| Crystal | Space group | System | Theory | γ_surf [J/m^2] |
|---|---|---|---|---|
| FeB-type lanthanum monosilicide (102) surface | Pnma, #62 | - | r²SCAN | 0.98 |
| Ti2CN (110) surface | P4/mmm, #123 | - | r²SCAN | 1.56 |
| Cu10Hg3Cd2Sn5S20 | C2 | (11-4) surface | r²SCAN | 0.48 |
| La2Ir7 (0001) surface | R-3m, #166 | - | r²SCAN | 1.71 |
| yttrium dialuminide (111) surface | Fd-3m, #227 | - | r²SCAN | 1.39 |
| GaAlSb2 (100) surface | P-4m2, #115 | - | r2SCAN+rVV10 | 0.73 |
| delta-Sb2Te (0001) surface | - | - | vdW-DF-cx | 0.27 |
| sodium zinc orthosilicate (100) surface | Pc, #7 | - | r2SCAN+rVV10 | 1.02 |
| Ce3Te4 (100) surface | I-43d, #220 | - | r²SCAN | 0.51 |
| Ir2Si3 | P63/mmc | (20-21) surface | r²SCAN | 1.53 |
| orthorhombic yttrium orthoferrite (121) surface | Pnma, #62 | - | r2SCAN+U | 1.34 |
| Nb2Co3Ge | P63/mmc | (11-20) surface, no spin | GGA-PBEsol | 2.59 |